Within DFT-PBEsol, a kink in the [1-11]-oriented step on the (110) surface of Ta [Im-3m, cubic] (unreconstructed, from the vicinal (15 10 -3) surface with kinks 10.4 Å apart and terraces 9.1 Å wide, for the Ta atom with 9 neighbours within 3.41 Å) is found to have an atomic shift from the bulk-truncated position perpendicular to the vicinal plane (positive toward the vacuum) of -0.21 Å, an average relative bond-length change Δd/d_bulk of -2.5 % and a centre of gravity of the occupied d states referenced to the Fermi energy of -1.60 eV.
Within r2SCAN on PBEsol geometries, a random distribution of Ti on the Rh sublattice of Rh [Fm-3m, cubic] (5.8 per 100 lattice sites) is found to have an electronic density of states at the Fermi energy, N(E_F) of 1.1 states/(eV atom).
an unsupported 8-cation-layer (101) slab cleaved from ferroelectric o-ZrO2 (Pca21) (polar axis c, with 1 × (O added as a peroxide) on each face per 37 Å² cell) was studied in r2SCAN+rVV10 (remark: not checked against measurements; it may have no barrier to the lower form; only metastable; the k-mesh can miss a band edge), where its ionisation energy of the positively polarised face equals 3.93 eV, its ionization potential of the negatively polarized surface equals 6.81 eV, its depth of the conduction band minimum below the vacuum level of the positive polar face equals 2.30 eV, its electron affinity χ of the negatively poled surface equals 5.17 eV and its calculated band gap (counting any surface states) equals 1.63 eV.
Within DFT-r2SCAN, Zn on the Ga site complexed with Mg on the Ga site in beta-Ga2O3 (in its lowest form at each charge) (remark: the spin is unsure; not checked against measurements) is found to have an ε(0/−) − E_v of 0.34 eV, a d(E_T − E_V)/dp, 0/-1 level of -5 meV/GPa and a rate of change with pressure of E_C − E_T for the (0/-1) level of 50 meV/GPa.